Task: estimate the r2SCAN+rVV10 result for SnPO3F (#14).
Answer: average frequency weighted by the Sn partial VDOS 119 cm⁻¹, average frequency weighted by the P partial VDOS 639 cm⁻¹, average frequency weighted by the O partial VDOS 499 cm⁻¹ and average frequency weighted by the F partial VDOS 359 cm⁻¹